[PET-MAD-S 1.6+D3(BJ) (machine-learned potential)] MgBrAt (space group C2/m): volume per atom = 31.9 A^3/atom